initial complex formed between RhH(PF₃)₃ and HI in the gas phase before the oxidative-addition step that yields RhH₂I(PF₃)₃, in the singlet electronic state by ωB97X-D3(BJ) -> I–H distance (bond broken in the reaction) 1.61 Å, Mayer bond index of the I-H bond that the reaction cleaves 0.96, d(Rh–I) for the bond formed by the reaction 2.72 Å, Rh-I Mayer bond order (bond formed by the reaction) 0.53, d(Rh–H) for the bond formed by the reaction 3.43 Å, Rh-H Mayer bond order (bond formed by the reaction) 0.00
chlorinated (1̄11) facet of m-HfO₂ carrying 9.2 Cl per square nanometre, ligand transfer Cl* + H(Me2amd) → Me2amd* + HCl (Me2amd = N,N'-dimethylacetamidinate), which hands Me2amd to a top Hf atom (originally bonded to 4 O and 3 Cl), 1.31 nm² surface cell by rev-vdW-DF2//r2SCAN+rVV10 (remark: not checked against measurements; a far lower form of the product probably exists; a surface atom is also pulled from its site; includes the strain of a crowded layer) -> reaction energy to the adsorbed products, referenced to the separated reactants, excluding desorption 1.43 eV
α-quartz SiO₂(0001) with 9.7 geminal SiOH/nm², gain peak (mostly the bend of OH bonded to Hf and Si) in the infrared difference spectrum (after less before, reacting groups only, field normal to the surface, 20 cm-1 line width) of the step O-H* + HfCl4 → O-HfCl3* + HCl, cell area 1.4 nm² by r2SCAN+rVV10 (remark: not checked against measurements; the product may have lower forms) -> increase in infrared intensity per cell (equivalent single line of the same height) 53 km/mol
H-passivated Si(100)-2×1 surface made up of H–Si–Si–H dimers, band of the rock of CH3 bonded to N (the 2nd highest in wavenumber of 3 such; one mode per cell) at the reacting site after the step Si-H* + Mo(NtBu)2(NMe2)2 → Si-Mo(NtBu)2(NMe2)* + HNMe2, cell area 1.2 nm² by r2SCAN+rVV10 (remark: the product may have lower forms) -> harm. freq. 1137 cm⁻¹, harmonic vibrational frequency upon H-to-D isotopic substitution 919 cm⁻¹
wurtzite AlN, Hf_Al-Ti_Al complex, q = 0, S = 1, approximate C1 symmetry by HSE06 -> total aluminum spin population 0.17 electrons, total hafnium spin population 0.26 electrons, total nitrogen spin population 0.32 electrons, total titanium spin population 1.26 electrons
surface-hydroxylated (0001) α-Al₂O₃ (areal density of bridging OH = 15.3 nm⁻²), O atom (in C6H14AlO2; bonded to C and Al; accepting an H bond from O; one of 2 alike) of the adsorbed product of the step O-H* + Al(OiPr)3 → O-Al(OiPr)2* + iPrOH, surface coverage 0.73 nm⁻² by r2SCAN ΔSCF on r2SCAN+rVV10 geometries (remark: its lab check passed, but had no case like this; the product may have lower forms) -> binding energy E_b of the oxygen 1s level with respect to the vacuum level of the surface without adsorbates (calibrated to one measured line) 534.77 eV, O 1s core-level shift with respect to the substrate line 0.53 eV, initial-state contribution to the substrate-referenced oxygen 1s binding-energy shift 0.16 eV, final-state contribution to the O 1s core-level shift relative to the substrate peak 0.37 eV
bare Ir(111), ordered monolayer of the phosphonic acid C12H11O3P (R-PO(OH)2 → RPO3H* + ½ H2, R = biphenyl-4-yl), 3.93 molecules per nm², 2 per cell by optB88-vdW on rev-vdW-DF2 geometries (remark: this kind of calculation missed its lab check; such changes were mostly too negative; noisy by about 0.05 eV) -> coating-induced work function change -2.10 eV
amorphous ternary oxide containing indium and gallium in a mole ratio of 1 to 5, O atom (bonded to 1 In and 2 Ga at 1.82 to 2.12 Å), non-defective cell, melt-quench realization 5 by LAK on r2SCAN geometries (remark: such values missed their lab check; a learned potential made the glass) -> ¹⁷O quadrupolar coupling constant C_Q 3.26 MHz
W (Im3̄m), ordered alloy with P substituting for 1 of 16 W atoms, charge-neutral W₁₅P cell with Pm-3m symmetry, uniaxial tensile loading along [100], all other stress components relaxed to zero by RPBE (remark: not checked against measurements; earlier instabilities weren't tested) -> ideal strength in tension (first peak of the true stress vs. strain curve) 22.0 GPa, engineering tensile strain at peak stress 13.3 %, relative change in theoretical tensile strength σ_th vs. the pure host -19.8 %
gas-phase oxidative addition Mo(EtCp)2 + H2 → MoH2(EtCp)2 by r2SCAN-D4//ωB97X-D3(BJ) (remark: the same calculation in ωB97M-V missed its lab check on activation energies) -> enthalpy barrier at 298 K with respect to the free reactants on the triplet potential energy surface 54.5 kJ mol⁻¹
vacant O site with 2 N occupying 2 adjacent O sites, near the amorphous SiO₂/amorphous InGaZnO₄ interface, within non-crystalline InGaZnO₄, 0.7 Å from interface no. 2 by HISS (remark: one site in one model; one charge is only metastable; its depth differs with its charge; the same calculation in HSE06 missed its lab check) -> (0/-1) charge transition level above the VBM of amorphous InGaZnO₄ 4.50 eV, (0/-2) charge transition level above the VBM of amorphous InGaZnO₄ 3.92 eV
surface reaction HCOOH* → CHOH* + O* over Ru(0001) at a chd coverage of 1.9 per nm², 1.59 nm² cell, chd: 1,3-cyclohexadiene by harmonic transition-state theory on r2SCAN+rVV10//rev-vdW-DF2 (remark: the same calculation in rev-vdW-DF2 missed its lab check on clean surfaces' barriers; any barrier to entering the layer is left out) -> log10 γ (reaction probability per gas-phase collision with the surface, no blocking by the layer, 300 °C) -2.7
amorphous ternary oxide containing gallium and zinc in a mole ratio of 1 to 5, O atom (bonded to 1 Ga and 2 Zn at 1.79 to 2.00 Å), non-defective cell, melt-quench realization 4 by LAK on r2SCAN geometries (remark: such values missed their lab check; a learned potential made the glass) -> ¹⁷O quadrupolar coupling constant C_Q 4.82 MHz
Sc-Al compound ScAl (Pm3̄m), V in solid solution, chemical-potential range limited by precipitation of the pure elements or by vacancies forming spontaneously, without other compounds as competing phases by optB86b-vdW on r2SCAN geometries (remark: the same calculation in r2SCAN missed its lab check; this route is in doubt) -> equilibrium activation energy for diffusion by the Sc vacancy mechanism, relative to its most stable site (Sc-rich limit) 4.12 eV, Q (V_Al mechanism, equilibrium, Sc-rich, from the most stable site) 3.19 eV, Q (V_Sc mechanism, equilibrium, Al-rich, from the most stable site) 1.52 eV, equilibrium activation energy for diffusion by the Al vacancy mechanism, relative to its most stable site (Al-rich limit) 4.40 eV
C-type Y₂O₃, Al_Y-Hᵢ complex, charge 0, spin 1/2, on the Y site with 6 O at a mean 2.28 Å, about C1 symmetry, nucleus: O with 4 Y at 2.27 to 2.28 Å and 1 H at 2.59 Å, 2.59 Å from the atom with the most spin by HSE06 (remark: this charge is never the stable one) -> ¹⁷O principal hyperfine coupling constant (smallest in magnitude) -5.88 MHz, ¹⁷O HFC principal value A_ii (second largest in magnitude) -6.05 MHz, oxygen-17 hyperfine interaction tensor eigenvalue farthest from zero -25.3 MHz, core contribution to the ¹⁷O Fermi contact term 5.26 MHz
the reactant complex of the gas-phase ligand exchange Ir(cod)Cp + AlH3 → IrH(cod) + AlH2Cp, singlet; cod: 1,5-cyclooctadiene by ωB97M-V//ωB97X-D3(BJ) (remark: not checked against measurements) -> enthalpy relative to the separated reactants at 298 K -66.0 kJ mol⁻¹
bare hexagonal La₂O₃(0001), ordered monolayer of the amine C4H11N (R-NH2 → RNH2*, R = butyl) by r2SCAN+rVV10 on rev-vdW-DF2 geometries (remark: not checked against measurements; a small difference, which magnifies errors) -> ΔE per added molecule (2.99 → 3.74 molecules/nm², ΔE < 0 favorable) -1.1 eV, ΔE per added molecule (3.74 → 4.99 molecules/nm², ΔE < 0 favorable) -0.3 eV
thermal ALD of Ni₂Al₃ on Al-terminated Ni₂Al₃(101̄1) using Ni(EtCp)2 and Al(C₂H₅)₃ dosed in that order, doses: 10 Pa for 2 s then 100 Pa for 10 s, with 5 s purges by a mean-field microkinetic model on r2SCAN+rVV10//rev-vdW-DF2 (worse than guessing on published processes) (remark: this model missed its lab check; the model has no sink for the precursor's carbon, so any that stays limits growth; the cycles deposit an excess of the co-reactant's metal, with solid C favoured; the co-reactant alone keeps depositing its own metal) -> net growth per cycle (GPC) of Al at 300 °C 1.1 atoms/nm², net growth per cycle (GPC) of Ni at 300 °C 0.00 atoms/nm²
Ge4SeS3 (P-1), Cl on S's site, an ordered alloy, on the 2i site with 3 Ge neighbours at a mean 2.44 Å, with the pure elements as reservoirs by rev-vdW-DF2 with HSE06 band edges (remark: not checked against measurements) -> formation energy with the Fermi level at midgap -0.09 eV, defect charge state q (E_F at midgap) 1 e
clean rutile GeO₂ (110) surface, ordered monolayer of the amine C4H11N (R-NH2 → RNH2*, R = butyl) by r2SCAN+rVV10 on rev-vdW-DF2 geometries (remark: not checked against measurements; sensitive to the slab's thickness; a small difference, which magnifies errors) -> ΔE per added molecule (2.80 → 3.74 molecules/nm², ΔE < 0 favorable) -1.1 eV
ZrSiO₄ (I4₁/amd), Va_O-Hᵢ complex, charge 0, spin 1/2, about Cs symmetry, nucleus: Zr with 7 O at 2.14 to 2.29 Å, with the most spin by DD-PBE0 on HSE06 geometries (remark: hardly checked against measurements for such a metal; this charge is never the stable one; much of the isotropic part may be the PAW potential's error; the isotropic part is numerically unsure by about 3 MHz; the orbital term is left out, and may be large; the isotropic part lacks core polarization) -> ⁹¹Zr isotropic hyperfine coupling constant 62.6 MHz
3C-SiC (F4̄3m), Cr_C center, +2 charge state with 2 unpaired electrons, Cr displaced to an interstitial-like position next to a vacancy by HSE06 (remark: from a small supercell, whose images affect the defect strongly; the force constants are rough) -> stretching constant k(Cr–C) for the nearest C among atoms neighboring Cr or its starting site 8.1 eV/Å², Cr–C stretching force constant for the 2nd to 3rd nearest C atoms among the neighbors of Cr and of its initial site 7.5 eV/Å², spring constant for stretching between chromium and each of the 3 closest silicon atoms adjacent to it or to its initial position 13.4 eV/Å², Cr–Si stretching force constant for the 4th to 5th nearest Si among the neighbors of Cr and of its initial site 5.5 eV/Å², Cr–Si stretching force constant for the 6th nearest Si among the neighbors of Cr and of its initial site -1.4 eV/Å²
zinc-blende InP (F4̄3m), Si_In-Hᵢ complex, charge +1, spin 1/2, about C3v symmetry, nucleus: P with 1 Si at 2.27 Å and 3 In at 2.60 to 2.64 Å, 4.43 Å from the atom with the most spin, mean of 3 alike by DD-PBE0 on HSE06 geometries (remark: this charge is never the stable one) -> spin-up minus spin-down electron count in the atom's Voronoi cell 0.038 electrons
amorphous In-Ga-Zn oxide (In:Ga:Zn = 2:3:1), O atom (of those within 4 Å) whose 1s level changes most at an O vacancy (charge +2) by LAK with a full core hole on r2SCAN geometries (remark: such values missed their lab check; a learned potential made the glass; some sites include a lasting rearrangement of the glass) -> photon energy at which the O K-edge cross-section first reaches 0.25 Mb, averaged over the 7 sites bonded to 1 In and 2 Ga (1 eV broadening, calibrated to the measured ZnO peak) 532.34 eV, mean O K-edge NEXAFS onset of the 4 sites having 1 In, 2 Ga and 1 Zn as bonded neighbours (threshold of 0.25 Mb, spectra broadened by 1 eV and calibrated to the experimental peak of ZnO) 532.31 eV, O K-edge XAS centroid (528–548 eV, 1 eV broadening, calibrated to the measured ZnO peak, averaged over 36 sites) 538.41 eV, O K-edge XANES centroid energy (min. of 36 sites, range 528–548 eV, broadening 1 eV, calibrated to the expt. ZnO peak) 537.71 eV, highest O K-edge XAS centroid among 36 sites (528–548 eV window, 1 eV broadening, aligned to the experimental peak of ZnO) 538.98 eV, site-to-site scatter of the normalized first moment of the O K-edge absorption spectrum (1σ, 36 sites) 0.26 eV
free-standing SLG, one impact of a neutral 25 eV Xe atom, at normal incidence, lateral offsets 1.10 Å and 1.11 Å from two C atoms at the top, surface at 0 K, at F_max on the projectile by RPBE on r2SCAN geometries (remark: not checked against measurements; one trajectory, not a mean) -> potential energy with respect to the substrate at rest and the projectile at infinite separation 9.96 eV
gas-phase dissociative ionization NbCl₅(thf) + e⁻ → NbCl₄(thf) + Cl⁺ + 2 e⁻, thf: tetrahydrofuran by PBE0-D3(BJ)//ωB97X-D3(BJ) (remark: not checked against measurements) -> 0 K thermochemical threshold energy 15.85 eV
reaction Rh(MeCp)(chd)* → Rh(cyclo[CH2CHCHCHCHCH])(MeCp)* + H* on Rh(211) precovered with 1.7 (MeCp) per nm², 1.78 nm² cell, chd: 1,3-cyclohexadiene by harmonic transition-state theory on optB88-vdW//rev-vdW-DF2 (remark: the same calculation in rev-vdW-DF2 missed its lab check on clean surfaces' barriers; the layer has a lower arrangement that the search missed; the barrier may be too high, as the path starts above the reactants' lowest state; the saddle has no imaginary mode on a rigid slab; DFT didn't follow the whole path; may be too fast, as any rise to the separated fragments isn't counted) -> log10 γ (reaction probability per gas-phase collision with the surface, no blocking by the layer, 300 °C) 0.0
a Ga dangling bond (backed by three N) with added H near the interface of Si3N4 on the polar faces of GaN, 0.6 Å into the GaN from interface 1, the Ga face, (0001), of GaN against Si3N4 by TASK (remark: one site in one model; shallow levels aren't counted; a lower structure may be missing; the passivant doesn't stay bonded at the defect; a form with H as a separate proton is probably lower; the defect moves or rebonds away from this site) -> equilibrium charge state with E_F = E_VBM of GaN 0.00 e, thermodynamically stable charge state at E_F = E_CBM in GaN -2 e
GaAs(110) surface carrying 3.0 adsorbed chlorine atoms per nm², with no adsorbates beforehand, reaction 1/2 Cl2(g) → Cl(surface), 1.35 nm² surface cell by HSE06//r2SCAN+rVV10 (remark: r2SCAN+rVV10 missed its lab check on metals; a rebuilt layer, which a real surface needn't reach) -> average reaction energy from zero to this coverage -1.80 eV, average ΔE of reaction over the coverage range from 1.5 per nm² to the present coverage -2.12 eV
the reaction Ni(EtCp)2* → Ni(cyclo[C(CHCH3)CHCHCHCH])(EtCp)* + H* on Ni/Si-terminated NiSi(111) precovered with 5.2 Cl per nm², 1.54 nm² cell by r2SCAN+rVV10//rev-vdW-DF2 (remark: the same calculation in rev-vdW-DF2 missed its lab check on clean surfaces' barriers; the layer rearranges into a higher form than its reference, and a lower one may exist; the search may have missed a lower arrangement of the layer) -> energy barrier for the surface reaction from the adsorbed initial state 0.85 eV, ΔE_TS relative to the clean surface (gas-phase reference for both) 0.71 eV
a-InGaZnO₄ terminated by OH at an areal density of 6.9 nm⁻², band of the Si-H stretch of SiH3 bonded to O (the 2nd highest in wavenumber of 3 such; one mode per cell) at the reacting site before the step O-SiH3* + H2O → O-SiH2(OH)* + H2 (earlier: SiH3(NiPr2) binds at O-H and loses NiPr2 as HNiPr2), cell area 1.2 nm² by r2SCAN+rVV10 (remark: such values missed their lab check in r2SCAN+rVV10; one small patch, and a learned potential made the glass) -> harm. freq. 2166 cm⁻¹, anharmonic wavenumber estimated from a Morse potential 2089 cm⁻¹, harmonic vibrational frequency upon H-to-D isotopic substitution 1555 cm⁻¹
polar orthorhombic (Pca21) Hf0.5Zr0.5O2 with Sc on 12.5% of the cation sites and W on 6.25% of the cation sites, stress-free, one quasi-random Hf13Zr13Sc4W2O64 cell, uniform polarization reversal through the tetragonal structure by LDA (remark: not checked against measurements; the tetragonal structure is distorted) -> energy barrier for polarization reversal 43.8 meV per formula unit, energy of the switched state relative to the initial state, with the dopant sites unchanged 0.6 meV per formula unit, half of the polarisation reversal 2P_s along the c-axis 54.7 μC/cm2